DFT results

Task: estimate the LAK on r2SCAN geometries result for an O atom (bonded to 3 In; 3.88 Å from the defect) at an O vacancy holding two H (charge 0; as two H on metals; the missing O was bonded to 2 In and 1 Ga; nearest metals Ga at 1.9 Å, In at 2.3 Å, In at 2.3 Å, In at 3.5 Å and Zn at 4.0 Å) in low-density non-crystalline InGaZnO₄ (mass density 4.75 g/cm³) (remark: such values missed their lab check; a learned potential made the glass).
Answer: NQCC C_Q for ¹⁷O 3.87 MHz